{"formula": "ZrTa2Si6", "sg": "C222", "xc": "r2SCAN", "longest Zr–neighbour distance in the first coordination sphere [Å]": 2.882}
{"formula": "ZnZr2NiIn", "sg": "Cmmm", "case": "at 2.5 GPa", "xc": "PBE", "longest Zr–neighbour distance in the first coordination sphere [Å]": 2.822, "ΔV/V0 [%]": -2.127}
{"formula": "Zr2WMoS8", "sg": "Pm, #6", "case": "+3% biaxial strain in the (001) plane", "xc": "PBE+D3(BJ)", "longest Zr–neighbour distance in the first coordination sphere [Å]": 2.638, "εzz (z normal to the (001) plane) [%]": -1.580}
{"formula": "HfZrN", "sg": "Cmmm", "xc": "PBEsol", "longest Zr–neighbour distance in the first coordination sphere [Å]": 2.250}